Simulation summary

Compound	Space group	Case	experiment	Functional	Calculated band gap [eV]
Sc3InN4	Pmmm	-	-	r²SCAN	1.11
CdSiP2	I-42d	+2% biaxial strain in the (100) plane	unstrained CdSiP2 (chalcopyrite, I-42d): band gap = 2.2 eV (298 K)	mTASK	2.52
Ga4InPAs4	No. 8	-	-	HSE	1.24
PdSO4	No. 15	-	-	HSE	3.22
SrHfV2O8	C2/m	+1.5% uniaxial strain along [001]	-	BLYP+U	3.36
MgSe2	No. 58	-	-	HSE	2.05
Mg2CaAsSb	No. 156	-	-	r²SCANh	1.79
CdZn2BeS4	No. 111	-	-	GW (G0W0 from PBE)	3.32
Cs2TeCl4I2	No. 139	P = 4.5 GPa	-	AM05	1.34
Ga3GeCN3	No. 6	-	-	HSE12	3.64
ordered Mg0.75Zn0.25O	No. 47	uniaxially strained by -2% along [010]	-	r²SCAN	3.74
SrAs2O6	C2/m	on the lattice of SrV2O6	-	DSH	5.29